Computed values

crystal & case & theory & remark & energy of the final state relative to the initial state [eV] \\
\hline
an As dangling bond (backed by two Ga and one In) near the interface of Al2O3 on In0.5Ga0.5As(110) & 1.1 Å into the In0.5Ga0.5As from interface 2, the lower (110) face of In0.5Ga0.5As against Al2O3, total charge 0, reaction: As-H → bare As + H on a nearby anion & HISS & one path at one site in one model; an end point may not be fully relaxed; the path dips below its start; not checked against measurements & 0.01 \\
a regular Hf-O bond near the interface of monoclinic HfO2(001) on amorphous SiO2 & 0.1 Å into the monoclinic HfO2 from interface 2, total charge 0, reaction: among the atoms of Hf-O + H2, a step that breaks Si-O and H-H and forms Si-H, Si-O and O-H & r²SCAN+rVV10 & one path at one site in one model; not checked against measurements & 1.40 \\
an O vacancy near the interface of Al2O3 on 4H-SiC(0001) & 3.4 Å into the amorphous Al2O3 from interface 1, the Si face, (0001), of 4H-SiC against Al2O3, total charge +1, reaction: H in the O vacancy → the vacancy + H on a nearby anion & HSE06 & one path at one site in one model; may include a change elsewhere in the stack; the products have a lower arrangement; not checked against measurements & 1.48 \\
a Ga dangling bond (backed by three N) near the interface of SiO2 on the polar faces of Al0.25Ga0.75N & 0.6 Å into the Al0.25Ga0.75N from interface 1, the metal face, (0001), of Al0.25Ga0.75N against SiO2, total charge 0, reaction: among the atoms of Ga• + NH3, a step that breaks Ga-N and N-H and forms Al-N and Ga-H & HSE06 & one path at one site in one model; the molecule starts bonded to another atom; an end point may not be fully relaxed; the path dips below its start; not checked against measurements & 0.91 \\
an O vacancy near the interface of HfO2 on Si(001) & 6.5 Å into the amorphous HfO2 from interface 1, the upper (001) face of Si against HfO2, total charge +2, reaction: H in the O vacancy + H on a nearby anion → the vacancy + H2 & r2SCAN & one path at one site in one model; the end was held apart, and is no minimum; the H2 is bound to the site; not checked against measurements & 0.96 \\
ordinary Hf–O bond near the interface between the HfO$_2$ film and the In-terminated InAs(001) surface & 3.2 Å into the amorphous HfO2 from interface 1, the upper cation-terminated (001) face of InAs against HfO2, total charge 0, reaction: among the atoms of Hf-O + H2, a step that breaks In-O, In-O, O-Hf, O-Hf, Hf-O and H-H and forms In-O, In-H, O-Hf, O-H, O-Hf, Hf-O and Hf-O & r2SCAN & one path at one site in one model; not checked against measurements & 0.34 \\